When the (112) surface plane of intermetallic MnPd15Sn4 (P4/mmm) is calculated with r2SCAN, the surface energy γ is 1.5 J/m2.
We ran PBEsol+DMFT at 600 K with a fixed double counting on Zr2CoCuSn2 (I-42d) (double counting: fixed, bands: pbesol, kelvin: 600) and found that its proportion of states on the magnetic ions at the poorer edge of the DMFT band gap, defined as 0 if the gap is absent or set by a broad band is 0.00 %.